ZnBeGe₂N₄ (space group I-4) by the study of doping limits (r2SCAN, against HSE06's band edges) -> n-type doping limit below the conduction band minimum 0.71 eV, p-type doping limit above the VBM 1.41 eV
elpasolite Cs₂NaSbCl₆ by the study of doping limits (r2SCAN+rVV10, against HSE06's band edges) -> n-type doping limit below the conduction band minimum 2.08 eV
Ag₂Ga₂TeS₃ (space group C2) by the study of doping limits (r2SCAN, against HSE06's band edges) -> n-type doping limit below the conduction band minimum 0.561 eV, p-type doping limit above the VBM 0.18 eV
spinel CdAl₂S₄ by the study of doping limits (r2SCAN, against HSE06's band edges) -> n-type doping limit below the conduction band minimum 0.54 eV, p-type doping limit above the VBM 1.31 eV
β-NaFeO2-type ZnGeN₂ by the study of doping limits (r2SCAN, against HSE06's band edges) -> n-type doping limit below the conduction band minimum -0.014 eV, p-type doping limit above the VBM 1.24 eV
YPtSb (space group F-43m) by the study of doping limits (r2SCAN+rVV10, against HSE06's band edges) -> n-type doping limit below the conduction band minimum -0.50 eV, p-type doping limit above the VBM -1.51 eV
tetragonal SrTiO3 (space group I4/mcm) by the study of doping limits (r2SCAN, against HSE06's band edges) -> n-type doping limit below the conduction band minimum -1.24 eV, p-type doping limit above the VBM 1.11 eV, doping limit (lesser of n-type and p-type) -1.24 eV
CuIn₂AsTe₂ (space group I-4m2) by the study of doping limits (r2SCAN+rVV10, against HSE06's band edges) -> n-type doping limit below the conduction band minimum -0.13 eV, p-type doping limit above the VBM -0.06 eV
ScAlCO (space group P6₃mc) by the study of doping limits (r2SCAN+rVV10, against HSE06's band edges) -> n-type doping limit below the conduction band minimum -0.58 eV, p-type doping limit above the VBM 0.34 eV
Mg₂Si₂SbP₃ (space group C2) by the study of doping limits (r2SCAN, against HSE06's band edges) -> n-type doping limit below the conduction band minimum -0.24 eV, p-type doping limit above the VBM 0.17 eV
Ag₂HgGeTe₂S₂ (space group C2) by the study of doping limits (r2SCAN+rVV10, against HSE06's band edges) -> n-type doping limit below the conduction band minimum 0.115 eV
B₆As (space group R-3m) by the study of doping limits (r2SCAN+rVV10, against HSE06's band edges) -> n-type doping limit below the conduction band minimum 0.14 eV, p-type doping limit above the VBM -0.85 eV
CuGa₂AsS₂ (space group I-4m2) by the study of doping limits (r2SCAN, against HSE06's band edges) -> n-type doping limit below the conduction band minimum -0.146 eV, p-type doping limit above the VBM 0.07 eV
CuHg₂BSe₄ (space group I-4) by the study of doping limits (r2SCAN, against HSE06's band edges) -> n-type doping limit below the conduction band minimum 0.25 eV, p-type doping limit above the VBM -0.02 eV, doping limit (lesser of n-type and p-type) -0.02 eV
Sr6SnO8 (space group Fm-3m) by the study of doping limits (r2SCAN, against HSE06's band edges) -> n-type doping limit below the conduction band minimum -0.01 eV, p-type doping limit above the VBM 1.50 eV
orthorhombic LaLuO₃ by the study of doping limits (r2SCAN, against HSE06's band edges) -> n-type doping limit below the conduction band minimum 1.07 eV, p-type doping limit above the VBM 0.68 eV